Crystal, Symmetry, Case, Functional, Result
Mg3Ag4Al, I4/mmm, -, PET-OMAD-S (machine-learned potential), bulk modulus K 76 GPa
monoclinic Ca2Pd6Ga(001) slab, C2/m, film thickness 5.9 Å, hybrid DFT (HSE06), electron work function 4.82 eV